First-principles data

Compound  Symmetry  Method  Remark  Mixing enthalpy with respect to R3m FeCoNi₃ and R3m MnCoNi₃ [meV per atom]
monoclinic MnFeCo₂Ni₆  #6  AM05  doubtful: it includes the strain energy of another functional's geometry  -5.391